Formula  System  Functional  Remark  Energetically favoured charge state with E_F at the top of the GaN valence band [e]  q (E_F at GaN CBM) [e]
interstitial O near the interface of Al2O3 on GaN(0001)  0.0 Å into the GaN from interface 2, the N face, (000-1), of GaN against Al2O3, bonded to 3 Ga at charge +2, bonded to 3 Al at charge -2  DFT-HSE06  one site in one model; shallow levels aren't counted; includes a wider rearrangement of the stack; the defect moves or rebonds away from this site; its depth differs with its charge  2  -2
O interstitial defect near the HfO2–GaN(0001) interface  1.0 Å into the amorphous HfO2 from interface 1, the Ga face, (0001), of GaN against HfO2, bonded to 2 Ga + 1 N at charge +2, bonded to 1 Ga + 2 Hf at charge -2  DFT-HSE06  one site in one model; shallow levels aren't counted; includes a wider rearrangement of the stack; the defect moves or rebonds away from this site; its depth differs with its charge  2  -2
H_i near the Si3N4/GaN interface, both polar faces of GaN  interface 1: Ga-face GaN(0001)/Si3N4, 2.3 Å into GaN, coordination: 1 N (q = +1), 2 Ga (q = -1)  DFT-HSE06  one site in one model; shallow levels aren't counted  1  -1
SiO2/GaN(1-100) interface with a nearby oxygen vacancy  0.7 Å deep in a-SiO2, measured from interface 1  DFT-r2SCAN  one site in one model; shallow levels aren't counted  1  0.00